compound, system, functional, remark, "SAM thickness (uncoated surface's top atom to molecules' top atom, H atoms excluded) [Å]"
clean Mo(110), "ordered monolayer of the carboxylic acid C12H24O2 (R-COOH → RCOO* + ½ H2, R = undecyl), 3.58 molecules per nm², 1 per cell", rev-vdW-DF2, "this kind of calculation missed its lab check; a carboxylate has bent over, and binds through its carbon too", 11.2
clean Cu(111), "ordered monolayer of the phosphonic acid C4H11O3P (R-PO(OH)2 → RPO3H* + ½ H2, R = butyl), 5.21 molecules per nm², 2 per cell", rev-vdW-DF2, this kind of calculation missed its lab check, 7.7
bare monoclinic WO3(001), "ordered monolayer of the phosphonic acid C11H25O3P (R-PO(OH)2 → RPO3H* + H*, R = undecyl, H* on a surface anion), 1.84 molecules per nm², 1 per cell", rev-vdW-DF2, "this kind of calculation missed its lab check; protons moved, so the layer isn't quite the equation's product", 6.4
clean W(110), "ordered monolayer of the thiol C10H5F17S (R-SH → RS* + ½ H2, R = 1H,1H,2H,2H-perfluorodecyl), 2.83 molecules per nm², 1 per cell", rev-vdW-DF2, this kind of calculation missed its lab check, 12.7
α-quartz SiO2(0001) with 9.7 geminal silanols per nm², "ordered monolayer of the aminosilane C12H29NSi (O-H* + R-SiMe2(NMe2) → O-SiMe2R* + HNMe2, R = octyl), 2.44 molecules per nm², 2 per cell", rev-vdW-DF2, this kind of calculation missed its lab check, 7.3
clean Co(0001), "ordered monolayer of the phosphonic acid C6H7O3P (R-PO(OH)2 → RPO3* + H2, R = phenyl), 4.76 molecules per nm², 2 per cell", rev-vdW-DF2, this kind of calculation missed its lab check, 6.9
clean Ru(0001), "ordered monolayer of the carboxylic acid C12H24O3 (R-COOH → RCOO* + ½ H2, R = 11-hydroxyundecyl), 4.54 molecules per nm², 2 per cell", rev-vdW-DF2, this kind of calculation missed its lab check, 14.4
bare (0001)-oriented α-Al₂O₃ substrate, "ordered monolayer of the thiol C6HF5S (R-SH → RS* + H*, R = pentafluorophenyl, H* on a surface anion), 2.04 molecules per nm², 2 per cell", rev-vdW-DF2, "this kind of calculation missed its lab check; a surface atom has sunk, which raises the work function, and another form may be as low", 4.5
bare anatase TiO2(101), "ordered monolayer of the amine C10H6F17N (R-NH2 → RNH2*, R = 1H,1H,2H,2H-perfluorodecyl), 3.45 molecules per nm², 2 per cell", rev-vdW-DF2, this kind of calculation missed its lab check, 13.2
clean TiN(100) surface, "ordered monolayer of the alkyne C6H10 (R-C≡CH → RCC* + ½ H2, R = butyl), 3.2 molecules per nm², 2 per cell", rev-vdW-DF2, this kind of calculation missed its lab check, 4.8
bare m-HfO₂(1̄11) surface, "ordered monolayer of the phosphonic acid C12H27O3P (R-PO(OH)2 → RPO3H* + H*, R = dodecyl, H* on a surface anion), 4.58 molecules per nm², 2 per cell", rev-vdW-DF2, "this kind of calculation missed its lab check; a proton has passed between the heads, so the equation gives their average form", 14.8
clean Cu₂O(111) surface, "ordered monolayer of the alcohol C18H38O (R-OH → RO* + H*, R = octadecyl, H* on a surface anion), 3.23 molecules per nm², 1 per cell", rev-vdW-DF2, "this kind of calculation missed its lab check; a non-stoichiometric surface may be more stable; protons moved, so the layer isn't quite the equation's product; includes a rearrangement of the surface", 14.9
bare m-ZrO₂(1̄11) surface, "ordered monolayer of the thiol C11H24S (R-SH → RS* + H*, R = undecyl, H* on a surface anion), 2.25 molecules per nm², 1 per cell", rev-vdW-DF2, this kind of calculation missed its lab check, 7.1